Simulation summary

neutral Ar atom interacting with a neutral K atom in vacuum, b = 0 trajectory on the lowest electronic state found, as a function of relative translational energy | scalar-relativistic PBE0 (remark: not checked against measurements) | r_min(E = 1000 eV) 0.462 Å | r_min(E = 3000 eV) 0.2987 Å
neutral He atom interacting with a neutral B atom in vacuum, b = 0 trajectory on the lowest electronic state found, as a function of relative translational energy | scalar-relativistic MP2 (remark: not checked against measurements) | r_min(E = 1 eV) 1.559 Å | r_min(E = 3 eV) 1.092 Å | r_min(E = 10 eV) 0.761 Å | r_min(E = 30 eV) 0.559 Å | r_min(E = 100 eV) 0.3646 Å | r_min(E = 300 eV) 0.2073 Å
neutral Sr atom interacting with a neutral Sn atom in vacuum, b = 0 trajectory on the lowest electronic state found, as a function of relative translational energy | scalar-relativistic LDA (remark: not checked against measurements) | r_min(E = 1000 eV) 0.691 Å | r_min(E = 3000 eV) 0.4855 Å
neutral V atom interacting with a neutral Pt atom in vacuum, b = 0 trajectory on the lowest electronic state found, as a function of relative translational energy | scalar-relativistic ωB97M-V (remark: not checked against measurements; lacks spin-orbit coupling, which matters here) | r_min(E = 1 eV) 1.692 Å | r_min(E = 3 eV) 1.623 Å | r_min(E = 10 eV) 1.482 Å | r_min(E = 30 eV) 1.302 Å | r_min(E = 100 eV) 1.072 Å
neutral O atom interacting with a neutral Ni atom in vacuum, b = 0 trajectory on the lowest electronic state found, as a function of relative translational energy | scalar-relativistic PBE0 (remark: not checked against measurements) | r_min(E = 1000 eV) 0.3826 Å | r_min(E = 3000 eV) 0.2392 Å
neutral As atom interacting with a neutral Zr atom in vacuum, b = 0 trajectory on the lowest electronic state found, as a function of relative translational energy | scalar-relativistic Hartree-Fock (remark: not checked against measurements) | r_min(E = 1000 eV) 0.620 Å | r_min(E = 3000 eV) 0.4402 Å
neutral Pt atom interacting with a neutral Pb atom in vacuum, b = 0 trajectory on the lowest electronic state found, as a function of relative translational energy | scalar-relativistic LDA (remark: not checked against measurements; lacks spin-orbit coupling, which matters here) | r_min(E = 1 eV) 1.885 Å | r_min(E = 3 eV) 1.839 Å | r_min(E = 10 eV) 1.724 Å | r_min(E = 30 eV) 1.552 Å | r_min(E = 100 eV) 1.301 Å
neutral C atom interacting with a neutral Pt atom in vacuum, b = 0 trajectory on the lowest electronic state found, as a function of relative translational energy | scalar-relativistic LDA (remark: not checked against measurements) | r_min(E = 300 eV) 0.649 Å | r_min(E = 1000 eV) 0.4476 Å | r_min(E = 3000 eV) 0.2984 Å